| Compound | Space group | Case | Theory | Remark | Result |
|---|---|---|---|---|---|
| SrIn | Fdd2 | holes | HSE06+SOC | - | maximum power factor divided by relaxation time at 300 K 7.5 ×10¹⁰ W/(m K² s); maximum power factor divided by relaxation time at 600 K 13 ×10¹⁰ W/(m K² s); maximum power factor divided by relaxation time at 900 K 8.1 ×10¹⁰ W/(m K² s) |
| rhombohedral MnGe₂Te₄ | R3̄m, #166 | - | r²SCAN+rVV10 | - | atomic volume 27.1 Å³/atom |
| triclinic SrGe₂O₅ | P1̄, #2 | - | r2SCAN | - | vibrational contribution to the free energy at 50 K 72 meV per atom; vibrational contribution to the free energy at 100 K 70 meV per atom; vibrational contribution to the free energy at 200 K 62 meV per atom; vibrational contribution to the free energy at 298 K 47 meV per atom; vibrational contribution to the free energy at 600 K -34 meV per atom; vibrational contribution to the free energy at 1000 K -197 meV per atom |
| tetragonal AgCd₂AlS₄ | I4̄2m, #121 | - | r2SCAN | signs depend on the cell's orientation | SHG coefficient d14 -8.67 pm/V |